Calculated properties

formula; space group; functional; computed Eg [eV]
tetragonal BaMg2In2; P4/nmm, tetragonal; r2SCAN meta-GGA; 0.00